HSE06, with the vacuum from r2SCAN+rVV10 gives a (001)-oriented surface of Cd2HgCl6 (space group P-1, triclinic) (against: Si) an IP_HSE06 of 8.53 eV and an electron affinity χ calculated with HSE06 of 4.46 eV. HSE (33% exact exchange) defect energies in mass action gives InP, doped with 10^17 cm⁻³ Mg, grown at 700 °C with anion share 0.7 a log₁₀(p/cm⁻³) of 16.97 and a log10 of the compensating charge density in cm⁻³ of 15.07.